First-principles data

Task: estimate the r2SCAN+rVV10 result for a shorted capacitor of polar (Pca21) ZrO2 (001) between W(110) electrodes (8 cation planes thick, bcc W strained to fit the film, abrupt single-domain model, polarization counted from cubic fluorite, with 1/2 O removed and 1/2 F added for each outermost cation at its top interface, polarized away from the top interface) (remark: not checked against measurements; includes any change in the interface's reconstruction).
Answer: energy change from the stoichiometric interface (relative to O2 and F2 at 0 K, uncorrected) 0.31 eV per O replaced